Computed values

At the DFT-r2SCAN level, the (11-20) facet of Cd2RbCsP2 (No. 164) (4.4 Å thick) shows a surface energy per unit area of 0.37 J/m^2.